Crystal, Space group, Case, Method, ΔH_sol(Cr on Ti site) [eV], Heat of solution of chromium on the titanium sublattice at the solubility limit [eV], Volume change per Cr atom substituting for Ti [Å^3]
TiTa3C4, Pm-3m, dilute Cr dopant, GGA-PBEsol, 0.66, 1.01, -1.7